First-principles data

elementary step N<sub>2</sub>H<sub>4</sub>* → NH<sub>2</sub>NH* + H* on Br-covered Mo(110) with 6.2 preadsorbed Br atoms per nm², surface cell area 1.12 nm²; rev-vdW-DF2 (remark: this method missed its lab check on clean surfaces' barriers; any barrier to entering the layer is left out); energy of the activated complex relative to the reactant in the gas phase -0.77 eV
O<sub>2</sub>(ad) → 2 O(ad) on Rh(111) (EtCp precoverage: 1.9 nm⁻²), surface cell area 1.57 nm²; RPBE//rev-vdW-DF2 (remark: any barrier to entering the layer is left out); energy of the activated complex relative to the reactant in the gas phase -0.94 eV
surface reaction cyclo[C(CH<sub>2</sub>CH<sub>3</sub>)CH<sub>2</sub>CH<sub>2</sub>CH<sub>2</sub>CH](ads) → cyclo[C(CH<sub>2</sub>CH<sub>3</sub>)CH<sub>2</sub>CH<sub>2</sub>CHCH](ads) + H(ads) on NiAl(110) with mixed Al/Ni termination; RPBE//rev-vdW-DF2; energy of the activated complex relative to the reactant in the gas phase 1.63 eV
*CH<sub>3</sub>CH<sub>2</sub>CH<sub>2</sub>CH<sub>3</sub> → *CH<sub>3</sub>CH<sub>2</sub>CH<sub>2</sub>CH<sub>2</sub> + *H over Ru(0001); RPBE//rev-vdW-DF2; energy of the activated complex relative to the reactant in the gas phase 1.31 eV
MoOBr<sub>4</sub>(ads) → MoBr<sub>4</sub>(ads) + O(ads) on hexagonal MoSi<sub>2</sub>(10-11) (Si termination); rev-vdW-DF2 (remark: this method missed its lab check; only an estimate, as no saddle converged; further bonds break past the saddle); energy of the activated complex relative to the reactant in the gas phase -3.06 eV
SiClF<sub>3</sub>_ads → SiF<sub>3</sub>_ads + Cl_ads on silicon-terminated TiSi<sub>2</sub>(111) with the C54 structure; RPBE//rev-vdW-DF2; energy of the activated complex relative to the reactant in the gas phase 1.07 eV
reaction AlH3(N(CH3)3)* → AlH2(N(CH3)3)* + H* on Ir(111) precovered with 11.6 F per nm², surface cell area 1.03 nm²; rev-vdW-DF2 (remark: this method missed its lab check on clean surfaces' barriers; the saddle has no imaginary mode on a rigid slab); energy of the activated complex relative to the reactant in the gas phase -6.51 eV
reaction Al(CH3)2(Cp)* → Al(CH3)2* + (Cp)* on Al-terminated γ-TiAl(110); RPBE//rev-vdW-DF2 (remark: only an estimate, as no saddle converged; further bonds break past the saddle); energy of the activated complex relative to the reactant in the gas phase 0.50 eV
dissociation of SiI<sub>2</sub>* into SiI* and I* on the Si-terminated TiSi(210) surface (lattice parameters b < c < a); r2SCAN+rVV10//rev-vdW-DF2 (remark: the same calculation in rev-vdW-DF2 missed its lab check); energy of the activated complex relative to the reactant in the gas phase -2.96 eV
reaction N2* → 2 N* on Al-terminated θ-CuAl2(001); RPBE//rev-vdW-DF2; energy of the activated complex relative to the reactant in the gas phase 1.06 eV